{"formula": "dissociation of adsorbed Ru(cyclo[C(CH₂)CHCHCHCH]) into Ru* and cyclo[C(CH₂)CHCHCHCH]* on Ru(0001)", "xc": "RPBE//rev-vdW-DF2", "remark": "DFT didn't follow the whole path", "activation barrier from the adsorbed reactant [eV]": 0.91}
{"formula": "reaction Mo((CH3)3CN)2(N(CH3)2)2* → Mo((CH3)3CN)(N(CH3)2)2* + (CH3)3CN* on Mo(111)", "xc": "rev-vdW-DF2", "remark": "this method missed its lab check", "activation barrier from the adsorbed reactant [eV]": 0.15, "energy of the transition state relative to the gas-phase reactant [eV]": -4.62}
{"formula": "the reaction (Cp)* → cyclo[CCHCHCHCH]* + H* on Si-terminated CoSi2(111) precovered with 16.1 Si per nm²", "case": "1.12 nm² cell", "xc": "optB88-vdW//rev-vdW-DF2", "remark": "the same calculation in rev-vdW-DF2 missed its lab check on clean surfaces' barriers; the barrier may be too high, as the path starts above the reactants' lowest state", "activation barrier from the adsorbed reactant [eV]": 1.57, "reverse activation barrier from the separately adsorbed products [eV]": 1.27, "energy of the transition state less that on the clean surface, both relative to the gas [eV]": 0.36}
{"formula": "dissociation step CO(a) → C(a) + O(a) on Ir(111) with a pre-existing adlayer of 3.9 C atoms per nm²", "case": "cell cross-section 1.03 nm^2", "xc": "optB88-vdW//rev-vdW-DF2", "remark": "the same calculation in rev-vdW-DF2 missed its lab check on clean surfaces' barriers; the barrier may be too high, as the path starts above the reactants' lowest state; the search may have missed a lower arrangement of the layer", "activation barrier from the adsorbed reactant [eV]": 3.95, "reverse activation barrier from the separately adsorbed products [eV]": 1.52, "energy of the transition state relative to the gas-phase reactant [eV]": 1.96, "energy of the transition state less that on the clean surface, both relative to the gas [eV]": 0.86}
{"formula": "elementary step CHCHO* + * → HCO* + CH* on Rh(211)", "xc": "r2SCAN+rVV10//rev-vdW-DF2", "remark": "the same calculation in rev-vdW-DF2 missed its lab check; the slab's lower magnetic state isn't used", "activation barrier from the adsorbed reactant [eV]": 0.81}